DFT results

tetragonal tin monoxide, free-standing 2D crystal, 3 ML / LDA / CBM depth below vacuum 4.04 eV; vs experiment: SnO (P4/nmm): electron affinity 3.8 eV (printed film about 4 nm thick, UPS)
indium monosulfide, Te-for-S substitution (Te_S) in a sheet, on 1 of 18 sublattice sites / PBEsol (remark: doubtful) / CBM depth below vacuum 4.48 eV